formula  space group  case  theory  remark  result
NbNaS₂  P6̄m2  -  HSE06  -  calculated smallest direct gap 1.842 eV; shear modulus (Hill average) 48.42 GPa; Young's modulus (Hill average) 122.0 GPa; elastic constant C11 179.5 GPa; elastic constant C12 53.16 GPa; elastic constant C13 35.07 GPa
Cu₂CaSiSe₃Te  Amm2  Cm order with 41% unlike pairs  r2SCAN  -  mean electron mass 0.24 m_e
NiFe₃  Immm  at 8 GPa  PBEsol  -  mean Fermi velocity 2.455 10⁵ m/s; largest spin moment on one atom 2.459 μB
Zr3Co2Sn3  P-62m  -  TASK  -  density of states within about 0.2 eV of the Fermi level 0.612 states/eV per atom
AgNCO  P2₁/m  -  HSE06+D3  doubtful: it relaxed to a cell whose proportions differ from the given one's by over 8%  calculated band gap 3.6 eV
Zr2OsCo  R-3m  +3% biaxial strain in the (110) plane, other dimensions held  HISS  not the ground state  calculated band gap 0.0 eV
ScGeIO₆  P312  -  MS-B86bl  doubtful: the cell's symmetry or starting geometry may have kept it from a lower structure  mean electron mass 0.72 m_e
ordered HgS₀.₂₅Se₀.₅Te₀.₂₅  C2  -  revPBE0  -  calculated band gap 0.3 eV
TaFeSr₂O₆  P4/mmm  -  LDA (VWN)  -  density of states within about 0.2 eV of the Fermi level 0.271 states/eV per atom; spin polarisation near the Fermi level -44.47 %; largest spin moment on one atom 3.096 μB
AlZn₂Ba₄  R3̄m  -  HSE06  -  calculated band gap 0.0 eV
Fe₃Ti  Pm3̄m  -  RPA@PBEsol  doubtful: it includes the strain energy of another functional's geometry  energy of formation 0.0 eV/atom
Sn₃In₅  P4/mmm  -  LDA  doubtful  density of states within about 0.2 eV of the Fermi level 0.418 states/eV per atom